First-principles data

When a SrZnGe(10-13) slab in P6_3/mmc, no. 194 is calculated with r2SCAN, the surface energy is 0.93 J/m2. When Nb7SbSi8O32 in I-42m is calculated with r2SCAN, the energy of formation is -2.73 eV/atom. We ran GW (G0W0 from HSE06) on CuPt2Se4 in P2/m, no. 10 (start: HSE06) and found that its calculated band gap is 0.28 eV. We ran r2SCANh on ZrNbO4F in P2221 and found that its calculated least direct gap is 4.54 eV, its density is 4.79 g/cm³ and its energy above competing phases is 36 meV/atom.